Task: estimate the hybrid DFT (HSE06) result for Ti₄Cu₃Ni₃ in Cmme (superlattice, 2/2 stacking).
Answer: theoretical band gap 0.00 eV

Q: What does DFT-PBEsol give for CaBi2O4 in C2/m?
A: The theoretical band gap is 1.75 eV.